First-principles data

[TASK] a C vacancy near the interface of SiO2 on 4H-SiC(1-100), 5.6 Å into the 4H-SiC from interface 1, at a site bonded to 4 Si (remark: one site in one model; a metastable level in HSE06; not converged with the cell's size; an unsure charge correction; the same calculation in HSE06 missed its lab check): Et − Ev (0/-2), 4H-SiC = 1.91 eV, Et − Ev (-1/-2), 4H-SiC = 1.37 eV, Et − Ev (-2/-3), 4H-SiC = 2.12 eV